DFT results

1. Ca6 S5 Se1 [C2/m], -2% uniaxial strain along [100]: DFT (PBEsol) static permittivity 11.7
2. KNaTiF6 [P312]: DFT (PBEsol) static permittivity 5.8
3. Ca1 Cl2 Cs2 I2 [I4/mmm], +1.5% uniaxial strain along [100]: DFT (r2SCAN) static permittivity 6.1
4. ordered InAl0.5Ga0.5Se3 [P1], at 2 GPa: DFT (PBEsol) (remark: doubtful) static permittivity 12.5
5. Ag2 Cl6 Cs1 Rh1 [R-3]: DFT (r2SCAN) static permittivity 5.8
6. Al1 Ga2 O7 P1 [Cm]: DFT (r2SCAN) static permittivity 8.2
7. Bi1 O4 Ta1 [Cm]: DFT (PBEsol) static permittivity 22.3; vs experiment: Bi1 O4 Ta1 (phase not stated): static permittivity 43.5 (ceramic, at microwave frequency)
8. ordered K1.5Na1.5H2F [Cm]: DFT (r2SCAN) static permittivity 14.6
9. ordered CdGe0.5Si0.5N2 [I-4], on the lattice of Zn2GeSiN4: DFT (r2SCAN) static permittivity 8.7
10. ordered Cd0.8Zn0.2S0.8Se0.2 [R3m], +3.6% biaxial strain in the (0001) plane, other dimensions held: DFT (PBEsol) (remark: doubtful) static permittivity 11.4
11. Au1 H3 Rb1 [I4/mmm]: DFT (PBEsol) static permittivity 10.0
12. Mg1 N1 O1 Y1 [Pmc2_1]: r2SCAN+D3(BJ)-ATM static permittivity 13.2
13. ordered Ba0.25Sr0.75C2 [C2]: DFT (r2SCAN) static permittivity 8.9
14. Al1 N1 O1 Zn1 [Pmc2_1]: r2SCAN+D3(BJ)-ATM static permittivity 8.9
15. Ca2Sc2O5 [C2/m]: DFT (r2SCAN) static permittivity 15.6
16. S1 Zn1 [P6_3mc], at 10 GPa: DFT (r2SCAN) static permittivity 7.6; vs experiment: S1 Zn1 (cubic, F-43m) at ambient pressure: static permittivity 8.32
17. In1 P1 S3 Se1 [P1]: N12 static permittivity 8.8
18. Na3In2GaO6 [P-31m], -2% uniaxial strain along [0001]: DFT (r2SCAN) static permittivity 10.5
19. Ca2PtO4 [Cmmm]: DFT (PBEsol) static permittivity 10.2
20. Ca1 Pb1 Se2 [R-3m]: DFT (PBEsol) (remark: doubtful) static permittivity 26.3
21. Au2 Hg1 S2 Se2 Si1 [C2]: DFT (PBEsol) static permittivity 12.1
22. TlPbBr3 [R3c]: DFT (PBEsol) static permittivity 19.1
23. Ba1 O2 [Cmcm], -2.4% uniaxial strain along [010]: GAM static permittivity 8.7; vs experiment: unstrained Ba1 O2 (I4/mmm): static permittivity 10.7 (298 K, at 2 MHz)
24. As3 B6 P1 Sb2 [P1]: DFT (PBEsol) (remark: doubtful) static permittivity 10.9
25. Au2HPS4 [P1], +3% biaxial strain in the (001) plane, other dimensions held: DFT (r2SCAN) static permittivity 5.1
26. Sr2HfZrO6 [I4/m]: DFT (PBEsol) (remark: doubtful: two programs disagree under PBEsol) static permittivity 44.8
27. Ag1 Al1 S4 Sn1 [I-4], -0.8% biaxial strain in the (001) plane: DFT (PBEsol) static permittivity 9.6
28. KGaS2 [I4/mcm]: DFT (PBEsol) static permittivity 8.4
29. Mg4 O3 S5 [R3]: DFT (PBEsol) static permittivity 11.7
30. Lu3GaO6 [Cmc21], at 12 GPa: DFT (PBEsol) static permittivity 12.0
31. Ga2 O5 Zn2 [R3m]: r2SCAN+D4 static permittivity 12.0
32. ordered LuIn0.5Ga0.5N2 [Amm2]: r2SCAN+D3(BJ)-ATM static permittivity 11.2